First-principles data

Formula & Space group & Theory & Remark & Bulk over shear modulus & Longitudinal sound speed [km/s] & Transverse sound speed [km/s] & Mean sound speed [km/s] & Debye temperature [K] & Minimum lattice thermal conductivity [W/(m K)] \\
\hline
Ba2Ru2Ga5 & P4/mmm & r2SCAN & metallic, and in good metals electrons carry most of the heat & 2.34 & 3.89 & 2.03 & 2.27 & 228 & 0.50 \\